Hf4ZrTiS2Se10 [No. 1] by PET-OMAD-S (machine-learned potential) (remark: doubtful: it includes the strain energy of another functional's geometry) -> formation enthalpy -1.33 eV atom⁻¹
Ge2O3 [No. 148] by DFT (LDA) (remark: doubtful: it includes the strain energy of another functional's geometry) -> formation enthalpy -1.76 eV atom⁻¹
NiRu7Si12 [C222] by MACE-MPA-0 (machine-learned potential) -> formation enthalpy -0.54 eV atom⁻¹
TiZr2TaSe8 [No. 10] by rVV10 -> formation enthalpy -1.09 eV atom⁻¹
Pb2Cd2SnSe5 [R-3m] by SevenNet-0 (machine-learned potential) -> formation enthalpy -0.52 eV atom⁻¹
Ti5MnIr6 [No. 10] by DFT (PBEsol) (remark: not the ground state) -> formation enthalpy -0.76 eV atom⁻¹
ThCrS3 [No. 62] by TM (remark: not the ground state; doubtful: it includes the strain energy of another functional's geometry) -> formation enthalpy -1.53 eV atom⁻¹
GaBiTe2 [No. 166] by DFT (LDA) (remark: doubtful: it includes the strain energy of another functional's geometry) -> formation enthalpy -0.17 eV atom⁻¹
ScZr2Au6 [No. 12] by PET-MAD-S 1.6 (machine-learned potential) -> formation enthalpy -0.66 eV atom⁻¹
Sr4Ca2SnGeTe8 [No. 12] by DFT (r2SCAN) -> formation enthalpy -1.49 eV atom⁻¹
InRhO3 [No. 62] by DFT (r2SCAN) -> formation enthalpy -1.33 eV atom⁻¹
Ca3Hf2SnN6 [C2/m] by SevenNet-0 (machine-learned potential) -> formation enthalpy -1.22 eV atom⁻¹
Hf2TaIr [No. 123] by DFT (r2SCAN) -> formation enthalpy -0.50 eV atom⁻¹
FeCo4Pt [No. 191] by MACE-MPA-0 (machine-learned potential) -> formation enthalpy 0.00 eV atom⁻¹
Cd3Zn2S2Se3 [No. 160] by PET-MAD-S 1.6 (machine-learned potential) -> formation enthalpy -0.81 eV atom⁻¹
InGa4As2Sb3 [No. 160] by r2SCAN+SOC (remark: doubtful: it includes the strain energy of another functional's geometry) -> formation enthalpy -0.29 eV atom⁻¹
YNi2In [No. 166] by MACE-MPA-0 (machine-learned potential) -> formation enthalpy -0.37 eV atom⁻¹
V8Sn [No. 139] by DFT (r2SCAN) -> formation enthalpy -0.03 eV atom⁻¹
CaPb2SnTe3S [No. 6] by MACE-MPA-0 (machine-learned potential) -> formation enthalpy -0.72 eV atom⁻¹
Pt3Ge2Si2 [C2/m] by r2SCAN+SOC (remark: doubtful: it includes the strain energy of another functional's geometry) -> formation enthalpy -0.45 eV atom⁻¹
Mg2Ge [No. 189] by rVV10 (remark: doubtful: it includes the strain energy of another functional's geometry) -> formation enthalpy -0.17 eV atom⁻¹ [observed: Mg2Ge (Fm-3m): formation enthalpy -115 kJ/mol (298 K, derived from thermodynamic data)]
Ca2ZnNAs [No. 11] by PET-MAD-S 1.6 (machine-learned potential) -> formation enthalpy -1.07 eV atom⁻¹
BaZrNb2O8 [No. 164] by SCAN (remark: doubtful: it includes the strain energy of another functional's geometry) -> formation enthalpy -3.24 eV atom⁻¹
Sb2S2Te [No. 160], 2D slab, thickness 1 layer by HSE06+D3(BJ) (remark: doubtful: it includes the strain energy of another functional's geometry) -> formation enthalpy -0.14 eV atom⁻¹
Ag4MnCoAl2S8 [C2] by DFT (r2SCAN) -> formation enthalpy -0.65 eV atom⁻¹
RhNi3 [P63/mmc] by TM (remark: doubtful: it includes the strain energy of another functional's geometry) -> formation enthalpy 0.04 eV atom⁻¹
Zr10Ga6N [No. 162] by DFT (PBEsol) -> formation enthalpy -0.77 eV atom⁻¹
V2Fe3NiZn6 [No. 107] by DFT (PBEsol) (remark: doubtful) -> formation enthalpy -0.01 eV atom⁻¹
In2Al5As6Sb [R3m] by DFT (PBEsol) -> formation enthalpy -0.29 eV atom⁻¹
AcCuTeO6 [No. 149] by r2SCAN+D3(BJ) (remark: doubtful: it includes the strain energy of another functional's geometry) -> formation enthalpy -1.86 eV atom⁻¹
CdZn4O5 [I-4] by r2SCAN+D4 -> formation enthalpy -1.56 eV atom⁻¹
Pt5Zn4Ga [No. 123] by vdW-DF2 (remark: doubtful: it includes the strain energy of another functional's geometry) -> formation enthalpy -0.29 eV atom⁻¹